Crystal; Symmetry; Case; Theory; Remark; Result
[In(H2O)6]³⁺(aq) + N2H4(aq) ⇌ [In(N2H5)(OH)(H2O)4]³⁺(aq) + H2O; -; ligand, in any protonation state: hydrazine; PBE0-D3(BJ)/SMD//B3LYP-D4 with no outer waters; "the same calculation in ωB97M-V/SMD missed its lab check; the method's mean absolute error on like measurements is 8.8 log units"; log10 of the complex formation constant at 25 °C 6.6
isolated system of one neutral vanadium atom and one neutral mercury atom; -; different orbitals for different spins, lowest state found; scalar-relativistic r2SCAN; -; "net number of unpaired electrons at 2.2 Å 5; net number of unpaired electrons at 2.4 Å 5; net number of unpaired electrons at 2.6 Å 5"
the gas-phase dissociation WS3 → WS2 + S; -; -; ωB97M-V//ωB97X-D3(BJ); "not checked against measurements; a ground state's spin is unsure"; bond strength (BDE, 0 K) 4.60 eV
WOF3(a) → WF3(a) + O(a) on the Si-terminated (112) face of the tetragonal polymorph of WSi2; -; -; optB88-vdW//rev-vdW-DF2; "this method puts whole depositions too far uphill; the surface itself rearranges"; energy of reaction with all species adsorbed separately 0.70 eV
amorphous SiOCN with 11% H (modelled as Si40O40N18C10H14); -; reaction Si-O + H2O → Si-OH + H-O of one molecule with one Si-O bond, at one 1.66 Å bond picked as typical, with the attacked Si bonded to 2 O, 1 N and 1 C, and the leaving O to 2 Si at an angle of 120° to the bond; PBE0-D3(BJ) on r2SCAN+rVV10 geometries; "the same calculation in r2SCAN+rVV10 missed its lab check on reaction energies; the glass is a bond-switching model; the attacked bond doesn't fully break"; overall reaction energy from the free gas molecule and guest-free glass to the product (negative if downhill) 1.06 eV
Bi_5/H:Si(100)-(2×1), each dimer atom singly H-capped; -; lowest-energy structure found, unreacted with the surface; rev-vdW-DF2; "the same calculation in r2SCAN+rVV10 missed its lab check; rests on an intact structure that is metastable against reacting with the surface"; "Eb = [n E_adatom/slab − E_cluster/slab − (n − 1) E_slab]/n 1.94 eV; dissociation energy for loss of one atom as an isolated adatom 1.46 eV; fragmentation energy into adsorbed clusters of 3 and 2 atoms 2.24 eV"
AlN (wurtzite), Sc content 50% of all cation sites, adjacent basal planes filled in turn by Sc; -; Al24Sc24N48 periodic cell, no epitaxial constraint, relaxed lattice, free of domain walls; PBEsol; -; "elastic stiffness coefficient c11 (Voigt notation) 269 GPa; elastic stiffness coefficient c12 (Voigt notation) 120 GPa; elastic stiffness coefficient c13 (Voigt notation) 132 GPa; elastic stiffness coefficient c33 (Voigt notation) 199 GPa; elastic stiffness coefficient c44 (Voigt notation) 67 GPa"
the reaction C2H5* + O* → C2H4* + OH* on Ru(0001); -; -; RPBE//rev-vdW-DF2; -; transition-state energy relative to the separately adsorbed reactants 1.31 eV
the gas-phase ion-pair formation e⁻ + GeMe2Br2 → GeMe2Br⁺ + Br⁻ + e⁻; -; -; CCSD(T)//ωB97X-D3(BJ); not checked against measurements; thermochemical reaction threshold ΔE(0 K) 7.26 eV
pristine am-InGaZnO4 surface; -; "surface Zn atom (bonded to 3 O, and to S of the adsorbate; 1.5 Å below the adsorbate-free surface's top heavy atom; one of 2 alike) beside reacted EtSH (split into C2H5S (on Zn) and H (on O)), adsorbate coverage of 0.86 per nm²"; r2SCAN ΔSCF on r2SCAN+rVV10 geometries; "its lab check passed, but had no case like this; one small patch, and a learned potential made the glass; its calibration, in a metal, may not carry over; other products may be lower"; Zn 2p3/2 XPS peak position on a binding-energy scale zeroed at the adsorbate-free surface's vacuum level and calibrated with one measured line 1027.30 eV
amorphous Ga2O3; -; "Ga atom (bonded to 4 O; 2.70 Å from the defect) at interstitial H (charge -1; as a hydroxyl; nearest metals Ga at 2.4 Å, Ga at 2.7 Å, Ga at 2.8 Å, Ga at 2.9 Å and Ga at 3.1 Å)"; r²SCAN; "such values missed their lab check; a learned potential made the glass; metals trap two of the electrons, and in HSE06 such forms are almost never as stable as charge +1; the sign means little, as η is near 1"; "C_Q (e²qQ/h) of ⁷¹Ga -29.0 MHz; quadrupolar asymmetry 0.97"
monoclinic HfO2; P21/c; Al on Hf's site next to a vacancy of O, charge 0, spin 1/2, on the O site with 3 Hf at a mean 2.08 Å, about C1 symmetry, nucleus: Hf with 7 O at 2.05 to 2.25 Å, 3.38 Å from the atom with the most spin; HSE06; "hardly checked against measurements for such a metal; the orbital term is left out, and may be large; the isotropic part lacks core polarization"; "¹⁷⁷Hf isotropic hyperfine parameter a_iso 20.6 MHz; dipolar ¹⁷⁷Hf hyperfine coupling constant T (A∥ = a_iso + 2T) 0.44 MHz"
amorphous Ga-Zn oxide (Ga:Zn = 1:1); -; "Ga atom (neighbours O at 1.81, 1.83, 1.85 and 1.92 Å; nearest metal Zn at 2.78 Å; 3.01 Å from the defect) at interstitial H (charge 0; as H on metal; nearest metals Zn at 1.7 Å, Zn at 2.0 Å, Ga at 3.0 Å, Ga at 3.1 Å and Ga at 3.1 Å)"; HSE06 on r2SCAN geometries; "a learned potential made the glass; this method's Ga and In couplings were 30 to 70% too small in two measured radicals; the isotropic part lacks core polarization; this form is never the stable one in HSE06"; "Fermi contact term of the ⁶⁹Ga nucleus -25.7 MHz; ⁶⁹Ga hyperfine tensor eigenvalue closest to zero -24.1 MHz; intermediate-magnitude ⁶⁹Ga A-tensor principal component -26.0 MHz; largest-magnitude principal value of the ⁶⁹Ga hyperfine tensor -27.1 MHz"
gaseous methyltrioxorhenium (ReO3Me); -; "O atom (bonded to Re; one of 3 alike), isolated molecule"; r2SCAN+rVV10; -; O-Re bond distance 1.70 angstrom
amorphous In2O3; -; O atom (bonded to 4 In at 2.15 to 2.34 Å), defect-free, quenched sample 2; r²SCAN; "such values missed their lab check; a learned potential made the glass"; "C_Q(¹⁷O) 2.70 MHz; quadrupolar asymmetry 0.71"
SiO2 (amorphous, surface OH: 4.1 nm⁻²); -; "band of the bend of CH bonded to two C and Hf (mixed with the C-C stretch of CH bonded to two C and Hf; the 3rd highest in wavenumber of 6 such; 2 modes per cell) at the reacting site after the step O-H* + O-Hf(C5H5)(NMe2)2* → (O)2Hf(C5H5)(NMe2)* + HNMe2 (earlier: HfCp(NMe2)3 binds at O-H and loses NMe2 as HNMe2), 1.5 nm² surface cell"; PBEsol; "not checked against measurements; one small patch, and a learned potential made the glass; the product may have lower forms; rough, from few k-points"; IR band intensity per simulation cell (sum over both field directions parallel to the surface) 3.2 km/mol
the gas-phase dissociative ionization e⁻ + MoF3Cl2 → MoF2Cl2 + F⁺ + 2 e⁻; -; -; B2GP-PLYP-D3(BJ)//ωB97X-D3(BJ); not checked against measurements; thermochemical reaction threshold ΔE(0 K) 21.09 eV
C2/Rh(211) adsorption system; -; -; r2SCAN+rVV10//rev-vdW-DF2; "the same calculation in rev-vdW-DF2 missed its lab check; the slab's lower magnetic state isn't used"; formation energy referenced to gas-phase CH4 and H2 2.59 eV
the gas-phase silylation Ta(CH3)3Cl2 + SiH4 → Ta(SiH3)(CH3)3Cl + HCl; -; -; ωB97M-V//ωB97X-D3(BJ); not checked against measurements; activation enthalpy at 298 K relative to the separated reactants on the singlet surface 186.8 kJ mol⁻¹
α-Al2O3; -; germanium on the aluminum site adjacent to hydrogen at an interstitial site, charge +1, spin 1/2, about C1 symmetry, nucleus: O with 1 H at 0.99 Å and 3 Al at 1.90 to 2.08 Å, 2.45 Å from the atom with the most spin; DD-PBE0 on HSE06 geometries; this charge is never the stable one; "isotropic ¹⁷O HFCC -87.5 MHz; anisotropic ¹⁷O hyperfine coupling constant b (A∥ = a + 2b) -3.21 MHz; CQ(¹⁷O) -4.88 MHz; atomic spin population (Voronoi partitioning) 0.045 electrons"
Mo(110), with half a layer of O in threefold hollows (2×1); -; "surface Mo atom (bonded to 2 O and 10 Mo, and to F of the adsorbate; 1.1 Å below the adsorbate-free surface's top heavy atom) beside the adsorbed product of the step WF6 → WF5* + F*, coverage 0.89 per nm²"; r2SCAN ΔSCF on r2SCAN+rVV10 geometries; "its lab check passed, but had no case like this; the product may have lower forms"; "Mo 3d5/2 BE (vs. EF, one-point calibration to experiment) 228.38 eV; binding energy offset of the molybdenum 3d5/2 photoemission peak from the substrate's own peak 0.49 eV; Mo 3d5/2 core-level shift excluding final-state screening, relative to the same line of the substrate 0.61 eV; Mo 3d5/2 XPS shift due to final-state effects, measured from the substrate's own peak -0.12 eV"
N on O's site with added F near the interface of amorphous SiO2 on amorphous InGaZnO4 (model 2); -; 3.5 Å into the amorphous InGaZnO4 from interface 1; HSE06; "one site in one model; this method missed its lab check"; isotropic hyperfine coupling constant A_iso of the 14N nucleus with the most spin density, charge state +1 29.8 MHz
gaseous Ta(dmamp)2(NtBu)Cl; -; from the crystal with space group P21/c, 4 formula units per primitive cell; rev-vdW-DF2; -; "electric dipole moment 3.99 D; mean Ta-Cl bond length 2.419 angstrom; mean Ta-N bond length 2.290 angstrom; mean Ta-O bond length 1.958 angstrom"
the aqueous cleavage of the Si-O bond of SiH-O at a corner of the cage Si4O6, whose other corners bear H (a cluster model of hydrogen silsesquioxane) by HF; -; 3 further explicit waters, etchant at 1 mol/L, associative path; ωB97M-V/SMD//B3LYP-D4; this method missed its lab check; "gas-phase ΔEel part of the activation Gibbs energy at 25 °C -10.2 kJ mol⁻¹; continuum solvation contribution to ΔG‡ at 25 °C -3.2 kJ mol⁻¹; zero-point energy contribution to the Gibbs free energy of activation at 25 °C 1.5 kJ mol⁻¹; thermal enthalpy contribution to the Gibbs free energy of activation at 25 °C 1.2 kJ mol⁻¹; entropic contribution (−TΔS‡) to the Gibbs free energy of activation at 25 °C 49.5 kJ mol⁻¹"
one Fe atom on free-standing monolayer 1H-MoS2 with two neighbouring S vacancies in the upper face; -; -; HSE06+rVV10 on r2SCAN+rVV10 geometries; "not checked against measurements; assumes that the spin changes freely"; "penetration barrier from above, relative to the landing site 3.67 eV; activation energy for passing through the sheet from below, starting from the landing site 2.27 eV"
clean (110)-oriented RuAl surface; -; "surface Al atom (bonded to 6 Ru and 3 Al, and to Cl of the adsorbate; level with the adsorbate-free surface's top heavy atom) beside reacted SiCl4 (split into Cl2Si (on Ru) and 2 × Cl (on Al and Ru)), adsorbate coverage of 1.00 per nm²"; RPBE ΔSCF on r2SCAN+rVV10 geometries; "its lab check passed, but had no case like this; its calibration, in a metal, may not carry over; other products may be lower"; Al 2p3/2 BE (vs. EF, one-point calibration to experiment) 72.42 eV
H interstitial near the nitrided SiO2/4H-SiC interface on the polar faces; -; 1.2 Å into the amorphous SiO2 from interface 2, the C face, (000-1), of 4H-SiC against nitrided SiO2, bonded to 1 N at charge +1, bonded to 1 O at charge -1, Fermi level at the VBM of 4H-SiC, against H2 molecules; HISS; "one site in one model; its depth differs with its charge; not checked against measurements"; formation energy (q = +1) -1.95 eV
F in place of O in the a-HfO2 stack between W(110) electrodes, with an added 6.2 O/nm²; -; within the amorphous HfO2 layer, d = 9.5 Å from the electrode's outermost plane, interface 1, 4 Hf neighbours, 8.8×10¹³ cm^-2; HSE06; one site in one model; "defect charge q for the Fermi level at that of the electrode 1 e; change in the electrode's Bader electron count caused by the defect 0.44; nearest-neighbour distance of the F atom (F–Hf) 2.2 angstrom; Bader partial charge of F -0.82 e"
amorphous oxide of In and Ga in the atomic ratio 1:1; -; "O atom (bonded to 1 In and 2 Ga; 2.57 Å from the defect) at interstitial H (charge +1; as a hydroxyl; nearest metals Ga at 2.4 Å, In at 2.6 Å, Ga at 2.9 Å, In at 3.0 Å and In at 3.2 Å)"; LAK on r2SCAN geometries; "such values missed their lab check; a learned potential made the glass"; C_Q(¹⁷O) 5.25 MHz
gaseous TeH(NMe2); -; name: (dimethylamido)hydridotellurium; binary-encounter-Bethe (BEB) theory on Hartree-Fock orbitals with an ωB97M-V threshold; not checked against measurements; "total electron ionization cross section at 70 eV 13.0 Å²; total electron ionization cross section at 100 eV 12.4 Å²; total electron ionization cross section at 200 eV 9.51 Å²; total electron ionization cross section at 500 eV 5.44 Å²; total electron ionization cross section at 1000 eV 3.26 Å²"
4H-SiC; -; oxygen on the carbon site adjacent to oxygen at an interstitial site, 4H polytype, charge +2, Cs symmetry, local vibrational mode: the highest of 2, an asymmetric C-O-Si stretch; PBEsol at r2SCAN's lattice; -; wave number within the harmonic approximation 1136 cm^-1
Si-terminated fluorite CoSi2(111) / one sheet of h-BN / Si-terminated fluorite CoSi2(111) junction; -; listed from the bottom up, matched at 4:9:4 surface cells, close-packed rows parallel, the two leads twinned, taking the sheet's zigzag rows; rev-vdW-DF2; "the same calculation in r2SCAN missed its lab check; an idealized interface"; work of adhesion (between the h-BN and the upper CoSi2) 0.34 J/m²